We ran r2SCAN molecular dynamics on the recoil ejection of H2O from the surface of hydroxylated monoclinic HfO₂(1̄11) surface (terminal OH 2.3 nm⁻², bridging OH 2.3 nm⁻²) after adding HCl at 0.8 nm⁻² (kick along the outward normal to the group H2O as a whole, which has 1 O-Hf bond to the surface and whose O lies 0.59 Å below the highest atom, 1.31 nm² cell at 0 K, one trajectory after a recoil of 1.709 eV) (remark: may be off, as the trajectory didn't conserve energy well) and found that its gain in potential energy (at 13.3 fs) is 0.46 eV, its gain in potential energy (at 28.3 fs) is 0.92 eV, its gain in potential energy (at 47.8 fs) is 1.17 eV, its gain in potential energy (at 70.3 fs) is 1.28 eV and its gain in potential energy (at 97.3 fs) is 1.32 eV. When one impact of a neutral 50 eV Ar atom on (0001) face of β-Si₃N₄ with 6.0 × 10¹⁴ NH₂/cm² and 6.0 × 10¹⁴ NH/cm² (incident along the normal, on a line that passes 1.55 Å from H 0.1 Å above the top and 0.40 Å from H 0.8 Å below the top, slab at 0 K, depths below the host's highest atom, negative above it) is calculated with r2SCAN molecular dynamics (remark: one trajectory, not a mean), the gain in potential energy (at 23.1 fs) is 18.49 eV, the gain in potential energy (at 30.2 fs) is 20.32 eV, the gain in potential energy (at 65.7 fs) is 35.20 eV, the gain in potential energy (at 105.5 fs) is 23.57 eV, the gain in potential energy (at 146.9 fs) is 13.17 eV and the gain in potential energy (at 171.7 fs) is 17.12 eV. When one impact of a neutral 25 eV Ar atom on α-cristobalite SiO2(101) with 4.9 Cl per nm² (incident along the normal, on a line that passes 1.52 Å from Cl 1.5 Å above the top and 1.48 Å from Si 0.5 Å below the top, slab at 0 K, depths below the host's highest atom, negative above it) is calculated with r2SCAN molecular dynamics (remark: one trajectory, not a mean), the gain in potential energy (at 34 fs) is 4.83 eV, the gain in potential energy (at 42 fs) is 3.36 eV, the gain in potential energy (at 58.5 fs) is 7.96 eV, the gain in potential energy (at 83.8 fs) is 12.99 eV, the gain in potential energy (at 115.4 fs) is 15.15 eV and the gain in potential energy (at 198.5 fs) is 12.04 eV. We ran r2SCAN molecular dynamics on one impact of a neutral 25 eV Cl atom on pristine Cu(111) (incident along the normal, aimed at a point 0.1 Å from the highest Cu atom, on a line that passes 0.10 Å from Cu at the top and 1.36 Å from Cu 2.1 Å below the top, slab at 0 K, depths below the host's highest atom, negative above it) (remark: one trajectory, not a mean) and found that its gain in potential energy (at 46.8 fs) is 4.91 eV, its gain in potential energy (at 64.2 fs) is 11.07 eV, its gain in potential energy (at 82.7 fs) is 10.40 eV, its gain in potential energy (at 103.6 fs) is 13.92 eV, its gain in potential energy (at 126.9 fs) is 13.97 eV and its gain in potential energy (at 169.7 fs) is 12.39 eV. We ran r2SCAN molecular dynamics on the recoil ejection of Mo from the surface of clean Mo(110) + 1.2 S/nm² (kick along the outward normal to the Mo atom, which has 10 Mo-Mo and 1 Mo-S bonds to the surface and lies 1.66 Å below the highest atom, 0.84 nm² cell at 0 K, one trajectory after a recoil of 7.748 eV) and found that its gain in potential energy (at 146.1 fs) is 6.71 eV, its gain in potential energy (at 192.81 fs) is 6.89 eV and its gain in potential energy (at 252.26 fs) is 7.19 eV. We ran r2SCAN molecular dynamics on one impact of a neutral 25 eV F atom on clean (100) surface of TiN (incident along the normal, on a line that passes 1.08 Å from N at the top and 1.12 Å from Ti 0.2 Å below the top, slab at 0 K, depths below the host's highest atom, negative above it) (remark: one trajectory, not a mean) and found that its gain in potential energy (at 29.6 fs) is 9.55 eV, its gain in potential energy (at 47.2 fs) is 15.08 eV, its gain in potential energy (at 118.1 fs) is 10.12 eV, its gain in potential energy (at 197.5 fs) is 9.86 eV, its gain in potential energy (at 291.1 fs) is 5.02 eV and its gain in potential energy (at 399.5 fs) is 5.38 eV. When one impact of a neutral 25 eV Kr atom on (100)-oriented Si slab with a 2×1 reconstruction and every dimer atom singly terminated by Cl (incident along the normal, aimed at a point 0.1 Å from the highest Si atom, on a line that passes 0.75 Å from Cl 1.9 Å above the top and 0.10 Å from Si at the top, slab at 0 K, depths below the host's highest atom, negative above it) is calculated with r2SCAN molecular dynamics (remark: one trajectory, not a mean), the gain in potential energy (at 56.4 fs) is 3.06 eV, the gain in potential energy (at 73.4 fs) is 6.64 eV, the gain in potential energy (at 122.7 fs) is 15.20 eV, the gain in potential energy (at 248.4 fs) is 15.75 eV, the gain in potential energy (at 371.4 fs) is 13.36 eV and the gain in potential energy (at 449.4 fs) is 13.76 eV. When the recoil ejection of AlH from the surface of initially bare Al(111), then modified (added H: 14.5 per nm²) (kick along the outward normal to the group AlH as a whole, which has 3 Al-H bonds to the surface and whose Al lies 1.58 Å below the highest atom, 0.83 nm² cell at 0 K, one trajectory after a recoil of 4.146 eV) is calculated with r2SCAN molecular dynamics, the gain in potential energy (at 116.72 fs) is 2.97 eV and the gain in potential energy (at 141.55 fs) is 3.14 eV.